Relaxed structures from a DFT study of the aqueous oxidation of the Si-Si bond of SiH2(SiH3)-SiH3 (a cluster model of silicon) by HO2⁻; 4 further explicit waters, multistep oxidation

They can include metastable forms and fragments. Learned potentials proposed many of the starting structures.

The reactants' complex (17 H, 6 O and 3 Si atoms, charge -1, singlet), relaxed in B3LYP-D4 in a continuum of water:
26
pbc="F F F"
Si -0.136 -2.227 0.948
Si 1.739 -2.07 -0.457
Si 1.417 -0.993 -2.518
O 0.073 1.484 0.271
O 0.343 2.681 -0.525
O 2.154 1.236 1.855
O -1.649 0.116 -1.159
O -1.701 2.26 2.04
O -3.596 0.603 0.784
H 0.202 -3.123 2.088
H -0.542 -0.913 1.5
H -1.283 -2.828 0.219
H 2.2 -3.459 -0.746
H 2.846 -1.388 0.273
H 0.231 -1.535 -3.228
H 2.613 -1.237 -3.373
H 1.265 0.475 -2.364
H 0.822 2.322 -1.292
H 1.369 1.308 1.224
H 2.727 0.562 1.462
H -1.743 0.585 -2
H -0.958 0.64 -0.638
H -1.376 1.957 2.9
H -0.988 1.982 1.377
H -3.022 1.187 1.33
H -3.008 0.376 0.027

The products' complex (17 H, 6 O and 3 Si atoms, charge -1, singlet), relaxed in B3LYP-D4 in a continuum of water:
26
pbc="F F F"
Si -0.329 3.208 0.003
Si 1.036 1.757 -1.25
Si -2.66 -0.166 0.579
O 0.29 0.316 -1.561
O -1.14 -0.641 0.303
O 0.75 -0.264 2.116
O 1.677 -2.12 -1.563
O 2.968 -1.405 0.854
O -0.447 -3.162 -0.099
H -0.706 2.6 1.308
H -1.579 3.544 -0.729
H 0.404 4.475 0.277
H 2.32 1.556 -0.52
H 1.367 2.381 -2.559
H -2.865 0.298 1.985
H -3.065 0.968 -0.306
H -3.647 -1.265 0.346
H -0.317 -0.068 -0.817
H 0.825 0.693 2.243
H 0.008 -0.379 1.449
H -1.142 -3.589 -0.621
H 0.956 -2.619 -1.112
H 2.589 -1.678 -0.011
H 2.212 -0.977 1.317
H 1.273 -1.235 -1.699
H -0.778 -2.228 0.067

An intermediate (17 H, 6 O and 3 Si atoms, charge -1, singlet), relaxed in B3LYP-D4 in a continuum of water:
26
pbc="F F F"
Si 0.596 -1.53 -2.719
Si -0.239 -2.144 -0.613
Si 1.184 -1.195 1.022
O -0.001 0.972 2.445
O -0.316 -0.008 1.41
O -1.722 1.393 -0.38
O 0.431 2.624 -1.47
O -2.432 -1.241 2.568
O 1.344 2.942 1.094
H 2.049 -1.839 -2.821
H 0.437 -0.065 -2.939
H -0.086 -2.224 -3.847
H -0.153 -3.633 -0.53
H -1.694 -1.804 -0.605
H 2.297 -2.206 0.594
H 2.004 0.013 0.7
H 1.173 -1.624 2.454
H -0.389 2.143 -1.185
H -2.227 0.769 -0.922
H -1.229 0.829 0.282
H 1.036 3.819 1.368
H 1.073 2.863 0.145
H -1.658 -0.809 2.12
H -2.904 -1.692 1.852
H 0.942 1.968 -1.969
H 0.484 1.68 1.943

An intermediate (17 H, 6 O and 3 Si atoms, charge -1, singlet), relaxed in B3LYP-D4 in a continuum of water:
26
pbc="F F F"
Si -0.057 2.727 0.588
Si -1.641 1.366 -0.501
Si -1.237 0.783 -2.738
O -0.667 -0.164 0.209
O -1.361 -1.409 -0.113
O 0.485 -3.367 0.395
O 1.88 -0.268 -0.701
O 0.029 -0.574 2.773
O 2.308 -1.723 1.655
H 1.097 2.091 1.285
H -0.743 3.579 1.605
H 0.516 3.668 -0.419
H -2.867 0.842 0.176
H -2.357 2.682 -0.991
H -0.522 1.91 -3.41
H -2.515 0.612 -3.493
H -0.428 -0.443 -2.997
H 2.338 -1.179 0.835
H -0.659 -2.094 0.044
H 0.896 -3.695 -0.419
H 0.921 -0.243 -0.437
H 1.914 -0.863 -1.464
H 0.152 0.277 3.219
H -0.28 -0.345 1.853
H 1.592 -1.295 2.181
H 1.205 -2.876 0.864
